Computed values

With LAK on r2SCAN geometries, we obtain for an O atom (bonded to 2 In and 2 Ga; 3.43 Å from the defect) at an O vacancy (charge +2; the missing O was bonded to 2 In and 1 Ga; nearest metals In at 2.2 Å, In at 2.2 Å, Ga at 2.9 Å, In at 3.1 Å and Ga at 3.2 Å) in amorphous ternary oxide containing indium and gallium in a mole ratio of 2 to 1 (remark: such values missed their lab check; a learned potential made the glass; the sign means little, as η is near 1) a ¹⁷O QCC (C_Q) of 1.71 MHz.
With r²SCAN, we obtain for an O atom (bonded to 1 Ga and 3 Zn; 3.65 Å from the defect) at an O vacancy holding one H (charge +1; as H on metal; the missing O was bonded to 1 Ga and 2 Zn; nearest metals Zn at 1.8 Å, Ga at 1.8 Å, Ga at 2.8 Å, Zn at 2.9 Å and Zn at 3.4 Å) in amorphous In-Ga-Zn oxide (In:Ga:Zn = 1:3:6) (remark: such values missed their lab check; a learned potential made the glass) a ¹⁷O QCC (C_Q) of 5.54 MHz and a η_Q of 0.53.
With HSE06 on r2SCAN geometries, we obtain for an O atom (neighbours Ga at 1.87 Å (which has 4 O), Zn at 1.95 Å (4 O), In at 2.07 Å (4 O); 3.2 Å from the defect) at an O vacancy (charge +2; the missing O was bonded to 1 In and 2 Ga; nearest metals In at 1.9 Å, Ga at 2.2 Å, Ga at 2.7 Å, Ga at 3.4 Å and Ga at 3.5 Å) in amorphous multicomponent oxide with In, Ga and Zn cations in a mole ratio of 3:2:1 (remark: such values missed their lab check; a learned potential made the glass; includes a lasting rearrangement of the glass; the sign means little, as η is near 1) a ¹⁷O QCC (C_Q) of 4.35 MHz and a η_Q of 0.91.
With r2SCAN with semicore states, we obtain for an O atom (bonded to 2 In and 2 Zn at 2.05 to 2.17 Å) in amorphous In-Ga-Zn oxide (In:Ga:Zn = 3:1:1) (defect-free, quenched sample 7) (remark: such values missed their lab check; a learned potential made the glass) a ¹⁷O QCC (C_Q) of 2.20 MHz.